{"formula": "amorphous oxide of Ga and Zn in the atomic ratio 1:1", "case": "O atom (bonded to 1 Ga and 3 Zn at 1.88 to 2.14 Å), no defects, quench #7", "xc": "HSE06 on r2SCAN geometries", "remark": "such values missed their lab check; a learned potential made the glass; the sign means little, as η is near 1", "¹⁷O QCC (C_Q) [MHz]": 1.73}
{"formula": "V_N near the Al2SiO5/GaN(0001) interface", "case": "3.5 Å deep in GaN from interface 2, the N-polar (000-1) face of GaN in contact with Al2SiO5, 4-fold Ga coordinated", "xc": "HSE06", "remark": "one site in one model; not converged with the cell's size; an unsure charge correction; this method missed its lab check; includes rebonding", "ΔQ (+3/+1) [amu^½ Å]": 9.0}
{"formula": "abstraction reaction NH2 + Cu(Me-amd) → NH3 + Cu(CH3NC(CH3)NCH2) (gas phase)", "case": "Me-amd: N,N'-dimethylacetamidinate", "xc": "transition-state theory with Eckart tunneling on PW6B95-D3(BJ)//ωB97X-D3(BJ)", "remark": "not checked against measurements; in ωB97M-V at 300 °C it's limited by collisions, so only an upper bound; overstated, as the saddle lies below the reactants; the pair may be trapped as a complex", "common logarithm of the high-pressure limiting rate coefficient in cm³ molecule⁻¹ s⁻¹ at 100 °C": -9.2, "common logarithm of the high-pressure limiting rate coefficient in cm³ molecule⁻¹ s⁻¹ at 200 °C": -9.2, "common logarithm of the high-pressure limiting rate coefficient in cm³ molecule⁻¹ s⁻¹ at 300 °C": -9.1, "common logarithm of the high-pressure limiting rate coefficient in cm³ molecule⁻¹ s⁻¹ at 400 °C": -9.1}
{"formula": "ordered Hf0.5Zr0.5O2", "sg": "P21, monoclinic", "case": "substitutional Gd impurity at the Hf site, alloy with an ordered atomic arrangement", "xc": "DD-RSH-CAM", "remark": "this method missed its lab check", "highest stable defect charge state [e]": 1, "minimum stable charge q_min [e]": -1}
{"formula": "bare Au(111)", "case": "ordered monolayer of the alkyne C12H5F17 (R-C≡CH → RCC* + ½ H2, R = 1H,1H,2H,2H-perfluorodecyl), 2.75 molecules per nm², 1 per cell", "xc": "rev-vdW-DF2", "remark": "this kind of calculation missed its lab check; such tilts were far too large; without the herringbone reconstruction", "chain tilt with respect to the substrate normal [deg]": 49}
{"formula": "Ni2Al3", "sg": "P-3m1, trigonal", "case": "vacancy-mediated migration of Zn, on the Al sublattice, in a pair with one Al vacancy", "xc": "r2SCAN", "remark": "not checked against measurements", "impurity–vacancy binding energy (positive if attractive) [eV]": -0.01}
{"formula": "zinc-blende AlN co-doped with 2.08% Ti on the cation sublattice and 2.08% C on the anion sublattice", "case": "cell and ions relaxed to zero stress, single Al47TiCN47 SQS cell", "xc": "r2SCAN", "remark": "the same calculation in HSE06 missed its lab check", "calculated energy gap (counting any defect levels) [eV]": 3.4}
{"formula": "amorphous oxide of Ga and Zn in the atomic ratio 5:1", "case": "O atom (bonded to 3 Ga and 1 Zn at 1.85 to 2.04 Å), no defects, quench #4", "xc": "r2SCAN", "remark": "such values missed their lab check; a learned potential made the glass; the sign means little, as η is near 1", "¹⁷O QCC (C_Q) [MHz]": -2.97, "η_Q": 0.94}
{"formula": "non-crystalline In–Ga–Zn oxide with [In]:[Ga]:[Zn] = 1:3:6", "case": "O atom (neighbours Ga at 1.82 Å (which has 4 O), Ga at 1.83 Å (3 O), Zn at 2.08 Å (4 O); 2.69 Å from the defect) at an O vacancy holding one H (charge +1; as H on metal; the missing O was bonded to 2 Ga and 1 Zn; nearest metals Ga at 1.8 Å, Ga at 1.8 Å, Zn at 2.6 Å, Zn at 3.2 Å and Ga at 3.4 Å)", "xc": "HSE06 on r2SCAN geometries", "remark": "such values missed their lab check; a learned potential made the glass", "¹⁷O QCC (C_Q) [MHz]": 6.11, "η_Q": 0.59}
{"formula": "the reaction H2O2* + Cl* → OOH* + HCl* on Co(0001)", "xc": "harmonic transition-state theory on optB88-vdW//rev-vdW-DF2", "remark": "the same calculation in rev-vdW-DF2 missed its lab check on barriers; only an estimate, as no saddle converged; a reactant or product has no intact minimum", "log10(k_f/s⁻¹) at 200 °C, per site at unit coverages": 1.8, "log10(k_f/s⁻¹) at 300 °C, per site at unit coverages": 3.7, "log10(k_f/s⁻¹) at 400 °C, per site at unit coverages": 5.1}
{"formula": "fluorine-passivated α-Al2O3(0001) with 10.2 fluorine atoms per nm²", "case": "reaction Al* + 3 F* + 2 Hdmae(g) → Al vacancy + AlF(dmae)2(g) + 2 HF(g) (dmae = 2-dimethylaminoethoxide) at a top Al atom (originally bonded to 3 F and 3 O), for a reconstructed variant of the surface, lateral cell area 1.37 nm²", "xc": "r2SCAN+rVV10", "remark": "this method missed its lab check on which materials etch; the surface has many rebuilt forms, and lower ones may exist", "overall reaction energy per atom removed [eV]": 3.72}
{"formula": "Mo guest atoms at the symmetric (11-21)[1-100] tilt boundary of hcp Ru", "case": "sitting substitutionally on Ru positions, solute excess counted as 2.39 solute atoms per nm²", "xc": "PBEsol + Landauer transport", "remark": "the same calculation in r2SCAN missed its lab check on pure metals' clean boundaries; may not be converged", "solute contribution to the specific grain boundary resistance [fΩ m²]": 0.042, "area-specific resistance [fΩ m²]": 0.439, "average reflection probability R [%]": 40.7, "Landauer conductance per unit area [×10¹⁵ S/m²]": 0.9255}
{"formula": "H_i near the Al2O3/GaAs(001) interface with As termination", "case": "1.0 Å into the GaAs from interface 2, the lower As-terminated (001) face of GaAs against Al2O3, bonded to 1 As at charge +1, bonded to 1 As at charge -1, Fermi level at the VBM of GaAs, against H2 molecules", "xc": "HISS", "remark": "one site in one model; not checked against measurements", "ΔH_f (q = +1) [eV]": -1.18, "ΔH_f (q = 0) [eV]": 0.41, "ΔH_f (q = -1) [eV]": 1.16}
{"formula": "amorphous In-Zn oxide (In:Zn = 1:1)", "case": "O atom (bonded to 1 In and 3 Zn; to 1 In and 2 Zn without the defect; 3.09 Å from the defect) at an O vacancy holding one H (charge +1; as H on metal; the missing O was bonded to 1 In and 3 Zn; nearest metals In at 1.8 Å, Zn at 2.1 Å, Zn at 2.3 Å, Zn at 3.1 Å and Zn at 3.3 Å)", "xc": "r2SCAN", "remark": "such values missed their lab check; a learned potential made the glass; includes a lasting rearrangement of the glass", "¹⁷O QCC (C_Q) [MHz]": -3.47, "η_Q": 0.59}
{"formula": "amorphous In-Ga-Zn oxide (In:Ga:Zn = 3:1:1)", "case": "In atom (bonded to 5 O; 3.00 Å from the defect) at interstitial H (charge -1; as H on metal; nearest metals In at 1.8 Å, In at 2.3 Å, In at 2.7 Å, In at 3.0 Å and Ga at 3.2 Å)", "xc": "LAK on r2SCAN geometries", "remark": "such values missed their lab check, which had only other elements; a learned potential made the glass; usually not the lowest form at this charge", "¹¹⁵In quadrupolar coupling constant C_Q [MHz]": 104}
{"formula": "Ti2CN", "sg": "I41/amd, tetragonal", "case": "Cl bound to the Ti vacancy, Cl next to 5 Ti and 4 C and 5 N, host C displaced off the lattice sites, including the vacancy's formation, Cl taken from HCl with release of H2, removed Ti referred to the pure element", "xc": "r2SCAN+rVV10 on rescaled r2SCAN geometries", "remark": "not checked against measurements", "solution energy without ZPE correction [eV]": 7.53, "dissolution energy with r2SCAN zero-point correction [eV]": 7.54}
{"formula": "N in an interstitial site of the (112) symmetric tilt grain boundary about [1-10] in θ-CuAl2", "case": "area per solute atom of 0.83 nm²", "xc": "PBEsol", "remark": "not checked against measurements; it's nearly two separate defects in one place; on the faces it's nearly two separate defects; the fracture surfaces are metastable; may depend strongly on the coverage", "solute-induced change in the work of separation per solute atom in the Rice-Wang model, lowest-energy site on either fracture surface (negative = embrittling) [eV]": -0.02}
{"formula": "cubic SrTiO3 (Pm-3m) with Si on 12.5% of the Ti sites (2.1×10²¹ cm⁻³)", "case": "periodic array of neutral dopants, at the undoped r2SCAN lattice, no spin-orbit coupling", "xc": "HSE06 on r2SCAN geometries", "remark": "not checked against measurements", "ΔE on doping of the lowest split VBM level [eV]": -0.002, "spectral weight w of the lowest-lying state split from the VB edge [%]": 21, "doping-induced shift of the second-lowest sublevel of the split valence band edge [eV]": 0.151, "spectral weight (SW) of the second lowest of the levels split from the top of the valence band [%]": 78}
{"formula": "a-SiOₓ with x = 1.5 and one extra W atom", "case": "Fermi level at the middle of the band gap", "xc": "r2SCAN", "remark": "not checked against measurements; the glass is a bond-switching model; no lower charge was tried", "preferred charge state [e]": 0.00}
{"formula": "the reaction SiH3CH3* → CH3* + SiH3* on Si-terminated CoSi2(111) precovered with 4.0 (Cp) per nm²", "case": "1.49 nm² cell", "xc": "harmonic transition-state theory on optB88-vdW//rev-vdW-DF2", "remark": "the same calculation in rev-vdW-DF2 missed its lab check on clean surfaces' barriers; the layer has a lower arrangement that the search missed; the barrier may be too high, as the path starts above the reactants' lowest state; a structure isn't fully relaxed; the barrier may be too low, as DFT didn't follow the whole path", "log10(k_f/s⁻¹) at 200 °C": -14.7, "log10(k_f/s⁻¹) at 300 °C": -9.7, "log10(k_f/s⁻¹) at 400 °C": -6.3, "log10 of the reactive sticking probability at 300 °C, assuming no blocking by the layer": -21.2}
{"formula": "a-HfO2 between two W(110) contacts (6.2 extra O/nm²)", "case": "W atom (bonded to 1 N at 2.08 Å, 1 O at 2.37 Å and 6 W at 2.65 to 3.23 Å; bonded to the added N; in the electrode's outer plane) at N on O's site (1.3 Å outside the electrode's outer plane) in a stack", "xc": "PBEsol ΔSCF on r2SCAN geometries", "remark": "atoms' shifts narrowly missed their lab check; one small model of the interface; the stack has a lower, rebuilt form", "W 4f core-level shift (CLS) referenced to the same atom in the defect-free cell [eV]": -0.02, "initial-state part of the defect-induced W 4f BE shift (same atom, with vs. without the defect) [eV]": -0.05, "contribution of final-state screening to the tungsten 4f XPS shift compared with the same atom without the defect [eV]": 0.03}
{"formula": "In_2 on ML 1T-HfS2", "case": "lowest total energy among the structures sampled, no cluster-surface reaction", "xc": "HSE06+D3(BJ)//r2SCAN+rVV10", "remark": "the same calculation in r2SCAN+rVV10 missed its lab check; the program warned about an electronic state", "energy released per atom when isolated adatoms aggregate into the cluster (positive if exothermic) [eV]": -0.10, "adatom detachment energy (one atom, final state an isolated adatom) [eV]": -0.20, "average energy per atom needed to remove all atoms of the cluster from the surface to vacuum as free atoms [eV]": 2.18}
{"formula": "polar orthorhombic (Pca21) ZrO2 with Ba on 3.12% of the cation sites and Mo on 3.12% of the cation sites", "case": "stress-free, one quasi-random Zr30BaMoO64 cell, uniform polarization reversal through the tetragonal structure", "xc": "r2SCAN+rVV10", "remark": "this method missed its lab check; real films switch at far lower fields", "intrinsic switching field from the maximum slope of the energy path, forward [MV/cm]": 7.4, "backward intrinsic coercive field (maximum-slope estimate from the switching path) [MV/cm]": 7.6}
{"formula": "ligand-exchange intermediate for RhF6(g) + Al(C2H5)3(g) → Rh(C2H5)F5(g) + Al(C2H5)2F(g)", "case": "quartet, whose only reacting bonds are the old Rh-F and the new Al-F, off the path", "xc": "r2SCAN-D4//ωB97X-D3(BJ)", "remark": "not checked against measurements", "H(298 K) − ΣH(free reactants, 298 K) [kJ mol⁻¹]": -460.4}
{"formula": "Cr solute at the Σ9(114)[1-10] STGB in bcc Mo", "case": "on the most open Mo site of the GB, 1 solute/0.84 nm²", "xc": "r2SCAN", "remark": "this method missed its lab check", "E_seg relative to a substitutional site in bulk Mo (negative if bound) [eV]": -0.22}
{"formula": "1L WSe2 covered by amorphous HfO2", "case": "W atom (bonded to 5 Se at 2.49 to 2.54 Å and 1 W at 3.09 Å; 2.5 Å from the defect's centre; 3.1 Å into the monolayer WSe2 from the other interface) at a Se vacancy (charge -1; spin moment 1 μB; 1.6 Å into the monolayer WSe2 from the interface) in a stack", "xc": "HSE06 ΔSCF on HSE06+D3(BJ) geometries", "remark": "atoms' shifts narrowly missed their lab check; one small model of the interface; the mean of any spin-split line", "tungsten 4f binding-energy shift relative to the mean line inside defect-free monolayer WSe2 [eV]": -0.64}
{"formula": "a free-standing (11-20) film of 10 cation layers cut from wurtzite (P63mc) ZnO", "case": "with 1 × (O replaced by 2 Cl) on each face per 29 Å² cell", "xc": "r2SCAN+rVV10", "remark": "not checked against measurements", "average bond length of 2-fold coordinated surface Cl [Å]": 2.33, "average q_Bader of surface Cl bound to 2 cations [e]": -0.59, "average bond length of 3-fold coordinated surface Cl [Å]": 2.42, "average q_Bader of surface Cl bound to 3 cations [e]": -0.63, "average bond length of 3-fold coordinated surface O [Å]": 1.87, "average q_Bader of surface O bound to 3 cations [e]": -1.25}
{"formula": "diamond cubic Si", "sg": "Fd-3m", "case": "In on Si's site next to Zn on Si's site, net spin 1 μB at charge 0 and 0 μB at charge -1", "xc": "r2SCAN", "remark": "depends on the cell's size; such values missed their lab check", "full width at half maximum of the emission band at 0 K for electron capture at charge 0 [eV]": 0.05, "0 K emission peak width (FWHM) for capture of a VBM hole by the -1 charge state [eV]": 0.04}
{"formula": "AlF3", "case": "primary knock-on aluminum atom, α-AlF3 structure, struck atom bonded to 6 F, 176-atom cell, T = 0 K, recoil along [0.3 0.7 -1 0.59] (four-index hexagonal axes), 9° off the nearest bond vector, passing 0.3 Å from the F atom 1.8 Å ahead", "xc": "r2SCAN molecular dynamics", "maximum displacement of the primary knock-on atom after a recoil of 42.8 eV [Å]": 2.09, "maximum displacement of the primary knock-on atom after a recoil of 51.4 eV [Å]": 2.70, "maximum displacement of the primary knock-on atom after a recoil of 61.6 eV [Å]": 3.06, "maximum displacement of the primary knock-on atom after a recoil of 67.5 eV [Å]": 3.25, "maximum displacement of the primary knock-on atom after a recoil of 74 eV [Å]": 3.43}
{"formula": "GaN", "case": "substitutional Cd impurity at the Ga site neighboring a substitutional Cd impurity at the Ga site, charge -1, spin 1/2, about Cs symmetry, nucleus: N with 2 Ga at 1.89 Å and 2 Cd at 2.19 Å, with the most spin", "xc": "r2SCAN on HSE06 geometries", "remark": "in a test radical the isotropic part was over 25% off the all-electron value", "¹⁴N isotropic hyperfine coupling constant [MHz]": 34.2, "¹⁴N anisotropic hyperfine constant b (A∥ = a + 2b) [MHz]": 24.4}
{"formula": "wurtzite Al0.86Sc0.14N(0001) capacitor with short-circuited Ir(111) electrodes", "case": "single-domain film of 8 cation layers, minority cations ordered in zigzag chains, sharp interfaces, fcc Ir electrodes strained to the film lattice", "xc": "r2SCAN+rVV10", "remark": "the same calculation in HSE06 missed its lab check", "electron Schottky barrier height with polarization pointing away from the interface [eV]": 2.24, "electron barrier Φ_e at the interface with positive bound polarization charge [eV]": 2.53, "E_F − E_V at the interface that the polarisation points away from [eV]": 1.68, "hole Schottky barrier height with polarization pointing toward the interface [eV]": 1.39}
{"formula": "glassy La2Si2O7", "case": "one Ne atom, at one cell's bottleneck, in a ring of 4 La and 4 O atoms, centred 1.61 Å from the nearest atom of the undisturbed glass, closest contact Ne to O 2.23 Å", "xc": "rev-vdW-DF2 on r2SCAN+rVV10 geometries", "remark": "not checked against measurements; a learned potential made the glass; bonds of the glass change", "energy barrier for permeation from the gas phase to the highest saddle point on the most favourable path through the glass [eV]": 1.61, "migration barrier from the lowest-energy site to the highest saddle point on the most favorable path through the glass [eV]": 1.30}